DFT results

Q: What does vdW-DF-cx give for the (100) face of Ga2IrRuLa (space group I-4m2, #119) (8.7 Å slab)?
A: The work function φ is 4.0 eV.

Q: What does r2SCAN give for NiRu6Ta5 (space group Immm, #71)?
A: The a-axis length is 4.292 Å, the b-axis length is 6.617 Å, the cell parameter along the c axis is 12.85 Å, the D_calc is 14.29 g/cc, the average nearest-neighbor distance ⟨dNN⟩ is 2.637 Å and the shortest interatomic distance is 2.589 Å.